Computed values

According to r2SCAN+D4, aluminum tantalum selenide (Al5Ta24Se49) in Cm, no. 8 (remark: the magnetic order is undecided) has a magnetic moment of 0.02 μB/atom.